Compound, Case, Theory, Remark, Result
amorphous SiO2 with 4.1 OH per nm², "reaction O-H* + Si(nPr)Cl3 → O-Si(nPr)Cl2* + HCl (first ligand exchange), 1.45 nm² cell", rev-vdW-DF2//r2SCAN+rVV10, r2SCAN+rVV10 missed its lab check on barriers; a higher saddle may lie on the way; one patch of a glass that a learned potential made, "Ea from the adsorbed state 1.27 eV; transition-state energy relative to the separated reactants 0.54 eV; reverse activation energy from the adsorbed products 1.15 eV; overall activation energy, largest rise from any state to a later one, with desorption included 1.27 eV"
Si(100)-(2×1):H with one H per dimer atom, "reaction Ru(PhEt)(Et-chd) → Ru(PhEt)* + Et-chd (Ru(PhEt)(Et-chd) = (1-ethyl-1,4-cyclohexadiene)(ethylbenzene)ruthenium), supercell area of 1.18 nm²", r2SCAN+rVV10, "this method missed its lab check on barriers; a lower path may exist; from a constrained structure, not a true saddle", activation barrier relative to the adsorbed state 0.45 eV; transition-state energy relative to the separated reactants -0.19 eV